compound & symmetry & functional & electronic permittivity by r2SCAN \\
\hline
Rb2Hg3Se4 & Ibam & r²SCAN & 5.65 \\
monoclinic ReBe$_{3}$ZnN$_{5}$ & Cc & r²SCAN & 7.19 \\